Computed values

HSE predicts that Au$_2$Nb$_5$Ta$_3$ (Amm2, #38) has a density of states within about 0.4 eV of the Fermi level of 0.766 states/eV per atom and an energy of mixing from Ta4Au and Nb4Au in the Fmmm structure of -3.794 meV/atom.

GGA-PBEsol gives W$_4$SiC$_3$ (Fmm2, #42) a density of states within about 0.4 eV of the Fermi level of 0.254 states/eV per atom, a shear modulus (Hill average) of 181.0 GPa, a Young's modulus (Hill average) of 459.5 GPa, a highest zone-centre vibration of the computed cell of 607.3 cm⁻¹, an energy of mixing from WC and WSi in the P-6m2 structure of 340.0 meV/atom and a Poisson's ratio (Hill average) of 0.269.

r²SCAN predicts that LaBaTeS (C2/m, #12) has a density of states within about 0.4 eV of the Fermi level of 0.481 states/eV per atom, a highest zone-centre vibration of the computed cell of 205.2 cm⁻¹ and an energy of mixing from BaLaTe2 and BaLaS2 in the R-3m structure of 56.59 meV/atom.

HSE predicts that RhNiZn2 (I4/mmm) has a density of states within about 0.4 eV of the Fermi level of 0.280 states/eV per atom.

rVV10 predicts that Pt4S2Se5Te (P3m1) (+1.5% biaxial strain in the (0001) plane) has a density of states within about 0.4 eV of the Fermi level of 0.317 states/eV per atom, an energy relative to the unstrained cell of 4.575 meV/atom and a mean in-plane stress, positive in tension of 2.224 GPa.

HSE predicts that Sn$_2$Ge$_5$C (Cmm2, #35) has a density of states within about 0.4 eV of the Fermi level of 0.084 states/eV per atom.

LDA (VWN) predicts that Pb$_2$Ir (Fm$\bar{3}$m, #225) has a density of states within about 0.4 eV of the Fermi level of 0.488 states/eV per atom.

r²SCAN gives TiTa2Mo (Immm) a density of states within about 0.4 eV of the Fermi level of 1.100 states/eV per atom.